{"compound": "Ta₂Ni₃PdAu₂", "space_group": "No. 24", "method": "DFT (LDA)", "remark": "doubtful: it includes the strain energy of another functional's geometry", "relative energy vs. C222 ordering [meV per atom]": -27.01}